According to r2SCAN meta-GGA, HoCu₄Al₈ (No. 139) has a shear modulus of elasticity of 73.1 GPa, a Young's modulus of elasticity of 181 GPa, a Poisson's ratio σ of 0.24, a density of 5.44 g/cm^3, a bulk modulus of 115 GPa and an AU of 0.03.